DFT results

1. reaction Zn(C2H5)(acac)* → Zn(acac)* + C2H5* on Ru(0001), acac: acetylacetonate: RPBE//rev-vdW-DF2 forward activation barrier from the adsorbed reactant 0.36 eV, transition-state energy relative to the gas-phase reactant 0.41 eV
2. F-terminated Si(100)-(2×1) (one F per dimer atom), one impact of a neutral 25 eV Ar atom, incident along the normal, aimed at a point 0.1 Å from the highest atom, which is F, on a line that passes 0.11 Å from F 1.5 Å above the top and 0.60 Å from Si at the top, slab at 0 K: r2SCAN molecular dynamics (remark: not checked against measurements; one trajectory, not a mean) outgoing kinetic energy of the scattered argon projectile 1.18 eV, percentage of initial kinetic energy retained by the reflected argon 4.7 %, angle between the outgoing direction of the reflected Ar and the surface normal 35 deg, total scattering angle of reflected Ar with respect to the incident beam direction 145 deg
3. isolated In⁰–Au⁰ atom pair, head-on impact, CM-frame energies, lowest electronic state obtained: scalar-relativistic Hartree-Fock (remark: not checked against measurements) distance of closest approach r0 at E = 1 eV 2.122 Å, distance of closest approach r0 at E = 3 eV 2.001 Å, distance of closest approach r0 at E = 10 eV 1.794 Å, distance of closest approach r0 at E = 30 eV 1.559 Å, distance of closest approach r0 at E = 100 eV 1.278 Å, distance of closest approach r0 at E = 300 eV 1.016 Å
4. parallel bilayer of Bi2Se3 on InSe with its upper layer shifted 5/6 of the cell's long diagonal from AbbA AbCaB stacking, sites lettered from the bottom, anions in capitals, strained to a common lattice, AbbA BcAbC is at 1/3: r2SCAN+rVV10 (remark: not checked against measurements) energy relative to AbbA BcAbC stacking 61.21 meV per unit cell, vertical separation between the closest atomic planes of neighboring layers 3.457 Å, Δφ (electrostatic potential in vacuum, above minus below) -20.6 mV